Simulation summary

[rev-vdW-DF2] Ti(N(CH₃)₂)2Cl₂* + AlH(CH₃)₂* → Ti(N(CH₃)₂)2Cl* + AlH(CH₃)₂Cl* on the Al-terminated γ-TiAl(110) surface (remark: this method missed its lab check; the saddle is only one stage's, and another may be higher; DFT didn't follow the whole path): energy barrier measured from the isolated adsorbed reactants = 0.84 eV
[HSE06 ΔSCF on r2SCAN geometries] amorphous Ga₂O₃, O atom (neighbours Ga at 1.83 Å (which has 4 O), Ga at 1.86 Å (4 O), Ga at 1.96 Å (6 O); 3.93 Å from the defect) at an O vacancy holding one H (charge -1; as H on metal; the missing O was bonded to 4 Ga; nearest metals Ga at 1.2 Å, Ga at 1.5 Å, Ga at 3.2 Å, Ga at 3.4 Å and Ga at 3.4 Å) (remark: not checked against measurements; a learned potential made the glass; metals trap two of the electrons, and in HSE06 such forms are almost never as stable as charge +1; without the cell's charged background, about 0.2 eV higher per unit of positive charge): O 1s core-level binding energy shift relative to the O average in the defect-free film = -0.57 eV
[r2SCAN] amorphous indium gallium zinc oxide with an atomic ratio of In:Ga:Zn = 1:1:2, O atom (bonded to 1 In, 1 Ga and 1 Zn; 3.45 Å from the defect) at interstitial H (charge +1; as a hydroxyl; nearest metals Ga at 2.4 Å, Zn at 2.5 Å, Zn at 2.6 Å, Zn at 2.8 Å and Ga at 2.9 Å) (remark: not checked against measurements; a learned potential made the glass; without the cell's charged background, about 0.2 eV higher per unit of positive charge; with the core hole its sign may differ): O 1s BE shift (initial state only) vs. mean O BE of the defect-free film = 0.47 eV, O 1s binding energy shift without final-state effects, relative to the same atom in the absence of the defect = 0.12 eV
[r2SCAN molecular dynamics] clean Al(100) surface, recoil ejection of Al from the surface, kick 50° from the outward normal at a random open azimuth to the Al atom, which has 8 Al-Al bonds to the surface and is outermost, 1.27 nm² cell at 0 K, one trajectory after a recoil of 7.923 eV: restoring force on Al at 10.91 fs = 0.22 eV/Å, restoring force on Al at 21.13 fs = -0.28 eV/Å, restoring force on Al at 31.61 fs = 0.39 eV/Å, restoring force on Al at 42.28 fs = 0.71 eV/Å, restoring force on Al at 54.71 fs = 0.84 eV/Å, restoring force on Al at 66.2 fs = 1.12 eV/Å
[r2SCAN+rVV10 on rescaled r2SCAN geometries] cubic elemental rhodium [Fm3̄m, No. 225], one helium atom captured by a single vacancy, He coordination: 12 Rh, includes vacancy creation, reference state: gaseous He (remark: not checked against measurements): solution energy without ZPE correction = 3.50 eV, solution energy E_sol with r²SCAN ZPE = 3.58 eV
[r2SCAN] amorphous InGaZnO4 of low density (5.24 g/cm³), Ga atom (bonded to 4 O; 2.97 Å from the defect) at interstitial H (charge -1; as H on metal; nearest metals Ga at 1.5 Å, Zn at 2.7 Å, Ga at 2.8 Å, Ga at 3.0 Å and In at 3.0 Å) (remark: not checked against measurements; a learned potential made the glass; usually not the lowest form at this charge; without the cell's charged background, about 0.2 eV higher per unit of positive charge; with the core hole its sign may differ): Ga 1s BE shift (initial state only) vs. mean Ga BE of the defect-free film = 0.01 eV, Ga 1s binding energy shift without final-state effects, relative to the same atom in the absence of the defect = 0.00 eV
[r2SCAN+rVV10] pristine C54-TiSi₂(001), inhibitor layer of ethanol (bound by EtOH → C2H5O* + H*), 1.57 nm² supercell, coverage of 0.6 molecules/nm² (remark: the slab has a lower form): electronic work function (eWF) = 3.68 eV
[binary-encounter-Bethe (BEB) theory on Hartree-Fock orbitals with an ωB97M-V threshold] gaseous YCl3(NH3), name: amminetrichloroyttrium (remark: not checked against measurements; Hartree-Fock's electronic state may differ from DFT's): total ionization cross section at an incident electron energy of 100 eV = 15.5 Å², total ionization cross section at an incident electron energy of 200 eV = 12.1 Å², total ionization cross section at an incident electron energy of 500 eV = 7.01 Å², total ionization cross section at an incident electron energy of 1000 eV = 4.22 Å²
[r2SCAN+rVV10] polar o-phase ZrO₂ (Pca2_1) doped with Y on 6.25% of cation sites, with 1.56% of the O sites vacant for charge compensation and a further 1.56% vacant uncompensated, 0 GPa, one Zr₃₀Y₂O₆₂ quasirandom supercell, spatially uniform +P to −P switching, tetragonal pathway (remark: this method missed its lab check; real films switch at far lower fields): intrinsic E_c from the steepest slope of the path (forward) = 7.7 MV/cm, theoretical intrinsic coercivity from the steepest slope of the polarization-reversal path, backward = 5.5 MV/cm
[rev-vdW-DF2//r2SCAN+rVV10] bare Ru(0001), reaction CF3C2H4SH → C3H4F3S* + H* (by S-H scission), 1.01 nm² cell (remark: not checked against measurements): reaction energy from the separated reactants to the adsorbed products = -2.95 eV
[HSE06 (partly with r2SCAN force constants) + T-matrix and Boltzmann transport] alpha-Al2O3 [R-3c], P on Al's site, charge +2, no free-carrier scattering, 1e20 defects/cm³ (remark: the same calculation in r2SCAN missed its lab check on dopants that give free carriers; the defect's scattering is probably a little low): mode-averaged phonon-defect scattering rate at ν = 2 THz = 0.20 ns⁻¹, mode-averaged phonon-defect scattering rate at ν = 3 THz = 1.2 ns⁻¹, mode-averaged phonon-defect scattering rate at ν = 4 THz = 4.9 ns⁻¹, mode-averaged phonon-defect scattering rate at ν = 6 THz = 73 ns⁻¹, mode-averaged phonon-defect scattering rate at ν = 8 THz = 100 ns⁻¹, mode-averaged phonon-defect scattering rate at ν = 12 THz = 130 ns⁻¹
[ωB97M-V//PBE0-D3(BJ)] gas-phase reaction SiMe3(OiPr) → SiHMe3 + Me2CO (remark: not checked against measurements): reaction enthalpy at 298 K = 155.0 kJ/mol, ΔG (298 K, 1 bar) = 103 kJ/mol, ΔG (500 K, 1 bar) = 67 kJ/mol, ΔG (700 K, 1 bar) = 31 kJ/mol